{"compound": "Cl/Si(100)-(2×1) (1 ML, one Cl per dimer atom)", "system": "Cl atom (bonded to Si of the surface) of reacted ClF3 (split into Cl (on Si) and 3 × F (on Si)), adsorption density 0.85 nm⁻²", "method": "HSE06 ΔSCF on r²SCAN+rVV10 geometries", "remark": "not checked against measurements; other products may be lower", "ΔBE(Cl 2p3/2) vs. gas-phase ClF3 (reference Cl bonded to 3 F) [eV]": -8.88}
{"compound": "rutile cell of 8 TiO2 formula units with substitution of 1 La for Ti and 1 Cl for O", "system": "zero-stress geometry, most favorable configuration found, SG Imm2, directions from the ideal rutile cell, a ≤ b", "method": "DFT-PBEsol", "remark": "the same calculation in PBEsol on the r2SCAN+rVV10 structure missed its lab check", "aa component of the electronic dielectric tensor": 5.77, "clamped-ion permittivity along the b axis": 5.77, "optical permittivity ε∞ along c": 6.51}
{"compound": "Langmuir–Hinshelwood reaction AlI2* + Ti(N(CH3)2)2Cl2* → AlClI2* + Ti(N(CH3)2)2Cl* on the Al-terminated (110) facet of γ-phase TiAl", "method": "harmonic transition-state theory on optB88-vdW//rev-vdW-DF2", "remark": "the same calculation in rev-vdW-DF2 missed its lab check on barriers", "log10 kb (s⁻¹ per site, unit coverages) at 300 °C": 9.4}
{"compound": "clean tungsten (110) surface", "system": "MoCl5 adsorbed on a full inhibitor layer of 1-hexyne (bound by BuCCH → C6H9* + ½ H2; 5.4 per nm²), surface cell area 1.48 nm²", "method": "r²SCAN+rVV10", "remark": "not checked against measurements; the adsorbed precursor is ionized, so this holds only at about one per cell", "E_ads of the molecule (negative = bound) [eV]": -1.22}
{"compound": "Al/Ni-terminated NiAl(110) surface with adsorbed Ni(CH3N(CH3)CH2CHN(CH3)CH3)", "method": "rev-vdW-DF2", "d_min(Ni_ads-Ni_surf) [Å]": 2.28, "shortest Ni-Al distance (adsorbate Ni, surface Al) [Å]": 2.41, "shortest N-Al distance (adsorbate N, surface Al) [Å]": 2.29, "nickel–nitrogen bond length in the adsorbate [Å]": 1.98, "longest C-N bond length in the adsorbate [Å]": 1.49, "nickel–carbon bond length in the adsorbate [Å]": 1.90}
{"compound": "C2H6(ads) on CoSi2(111) with Si termination", "method": "detailed balance with unit sticking on rev-vdW-DF2", "remark": "this method missed its lab check on binding energies", "lg(k_des/s⁻¹) at T = 200 °C": 12.0, "lg(k_des/s⁻¹) at T = 300 °C": 12.2, "lg(k_des/s⁻¹) at T = 400 °C": 12.3}
{"compound": "amorphous GaZnO_x (Ga/Zn = 2/1)", "system": "Zn atom (bonded to 4 O; 2.81 Å from the defect) at interstitial H (charge +1; as a hydroxyl; nearest metals Ga at 2.4 Å, Ga at 2.5 Å, Zn at 2.8 Å, Zn at 2.9 Å and Zn at 3.3 Å)", "method": "DFT-r2SCAN", "remark": "not checked against measurements; a learned potential made the glass; includes a lasting rearrangement of the glass; without the cell's charged background, about 0.2 eV higher per unit of positive charge; with the core hole its sign may differ", "initial-state Zn 1s core-level shift (CLS) from the mean Zn binding energy in the defect-free film [eV]": 0.37, "ΔEB(Zn 1s, initial state) with respect to the same site in the defect-free cell [eV]": 0.38}
{"compound": "CH4* on CH3-precovered Mo(110), 5.3 CH3 nm⁻²", "system": "supercell area of 1.12 nm²", "method": "rev-vdW-DF2", "remark": "this method missed its lab check on clean surfaces", "adsorbate binding energy (negative = attractive) [eV]": -0.13, "ΔΔE_ads vs. clean surface (positive = weaker binding) [eV]": -0.01}